DFT results

| crystal | space group | case | functional | average DOS within approximately ±0.4 eV of the Fermi level [states/eV per atom] | spin polarization near E_F [%] | total spin moment m_s of the cell [Bohr magnetons] | largest on-site spin moment [Bohr magnetons] |
|---|---|---|---|---|---|---|---|
| Ni₂GdO₄ | I4₁/a | Fe_Ni, site fraction 1/8 | r2SCAN meta-GGA | 0.209 | -70.89 | 34 | 6.753 |